formula; space group; case; experiment; method; remark; result
La2ZnAgGe2; P-6m2; -; -; HISS; -; density of states within about 0.2 eV of the Fermi level 0.623 states/eV per atom
AgAsO₄Zn; I4̄; -; -; M06; -; calculated smallest direct gap 4.152 eV
GeNb; P6₃/mmc; -; -; SevenNet-0 (machine-learned potential); -; formation energy -0.19 eV per atom
Cd₄SSe₂Te; P3m1; -; -; mBJ; -; calculated smallest direct gap 1.282 eV
BiGaTe₃; Cmc2₁; -; -; rVV10; -; formation energy -0.22 eV per atom
AlAu₂Zr; P4/mmm; -; -; HSE; -; calculated band gap 0.00 eV
Cl₆Ge₂Ni; P3̄; -; -; rVV10; doubtful; "density 3.177 g/cm³; mean distance to the nearest neighbour 2.460 Å"
Cs₂I₆LuNa; Fm3̄m; -; -; N12; -; calculated smallest direct gap 3.482 eV
AgSn2; Pnnm; -; -; HISS+SOC; -; volume 25.4 Å³ per atom
Ag₂HgSe₃SiTe; Cm; under biaxial strain of -0.75% in the (001) plane; -; HSE; -; "calculated smallest direct gap 0.915 eV; energy relative to the unstrained cell 0.480 meV/atom; mean in-plane stress, positive in tension -0.372 GPa"
Sr2Pd; I4/mmm; -; -; SevenNet-l3i5 (machine-learned potential); without LO-TO splitting; highest zone-center phonon frequency 143 cm⁻¹
At₂Hg; P4₂/nmc; -; -; PET-MAD-S 1.6+D3(BJ) (machine-learned potential); without LO-TO splitting; highest zone-center phonon frequency 113 cm⁻¹
CaO; P6₃/mmc; under biaxial strain of +1.5% in the (0001) plane; "unstrained CaO (cubic, Fm-3m): refractive index = 1.838 (at 589 nm, 298 K); unstrained CaO (rock-salt, Fm-3m): electronic permittivity = 3.3"; GGA-PBEsol; -; "lowest optical phonon at the zone centre (negative if imaginary) 172.9 cm⁻¹; mean electronic relative permittivity 3.925; long-wavelength refractive index (mean over directions) 1.981; birefringence (extraordinary less ordinary index) 0.032"
CuIn₂PS₂; I4̄m2; -; -; B1WC; -; calculated band gap 0.81 eV
Au₃Hf₂Rh; P4mm; -; -; r2SCAN+rVV10; -; density of states within about 0.2 eV of the Fermi level 0.415 states/eV per atom
BaCd₂F₈Sr; Cm; -; -; HSE; doubtful: it includes the strain energy of another functional's geometry; energy of mixing from BaCdF4 and SrCdF4 in the Cmc21 structure 3.648 meV/atom
Bi2SbS; R-3m; -; -; optB88-vdW; -; volume 29.6 Å³ per atom
AuCuIn; Imma; -; -; rVV10; doubtful: it includes the strain energy of another functional's geometry; formation energy 0.00 eV per atom
Cu2In; Cmcm; -; Cu2In (η, P63/mmc): formation enthalpy = -24 kJ/mol, or -0.0829 eV/atom; r²SCAN; -; formation energy 0.01 eV per atom
CuHfO₃; R3c; -; -; mBEEF; -; net magnetic moment 0.20 μB per atom
Ag₂LuSe₆Sr₂Y; Cm; -; -; GGA-PBEsol; -; mean electron effective mass 0.37 electron masses
RhPt2Si; C2/m; -; -; GGA-PBEsol; -; bulk modulus 247 GPa
C₂GaGeV₄; P6̄m2; -; -; HSE12; -; "density of states within about 0.2 eV of the Fermi level 0.269 states/eV per atom; shear modulus (Hill average) 125.5 GPa; Young's modulus (Hill average) 313.8 GPa; elastic constant C11 331.6 GPa; elastic constant C12 105.0 GPa; elastic constant C13 170.6 GPa"
NaSbSe3; C2/m; -; -; GGA-PBEsol; -; hole mass (harmonic mean over directions) 0.201 m_e